First-principles data

Crystal & Symmetry & System & Method & Remark & Result \\
\hline
hexagonal cadmium antimonide CdSb & P6$_{3}$mc & - & DFT (PBEsol) & doubtful: it includes the strain energy of another functional's geometry & total-energy difference E − E_Pbca 212.1 meV/atom \\
orthorhombic indium oxide In$_{2}$O$_{3}$ & Pnma & - & DFT (PBE) & - & total-energy difference E − E_Pbca 182.5 meV/atom \\
tetragonal silver fluoride AgF$_{2}$ & P4$_{2}$/mnm & - & DFT-LDA & doubtful: it includes the strain energy of another functional's geometry & total-energy difference E − E_Pbca 15.44 meV/atom \\
orthorhombic titanium oxide TiO$_{2}$ & Pnma & - & SevenNet-l3i5 (machine-learned potential) & - & total-energy difference E − E_Pbca -5.61 meV/atom \\
cubic palladium selenide PdSe$_{2}$ & Pa$\bar{3}$ & initially in the pyrite phase & rVV10 & - & total-energy difference E − E_Pbca 0.000 meV/atom; ν$_{VRH}$ 0.404; longitudinal sound velocity v$_{l}$ (polycrystalline) 3.905 km/s; aggregate shear-wave velocity V$_{S}$ 1.570 km/s; θ$_{D}$ from the mean sound velocity 191.3 K \\
PdS2 & P-3m1 & - & MACE-MPA-0 (machine-learned potential) & doubtful: it includes the strain energy of another functional's geometry & total-energy difference E − E_Pbca 123.7 meV/atom \\
hexagonal cadmium arsenide CdAs & P6$_{3}$/mmc & - & optB86b-vdW & doubtful: it includes the strain energy of another functional's geometry & total-energy difference E − E_Pbca 216.1 meV/atom \\
hexagonal WO3 & P6/mmm & - & r2SCAN meta-GGA & doubtful & total-energy difference E − E_Pbca 35.00 meV/atom \\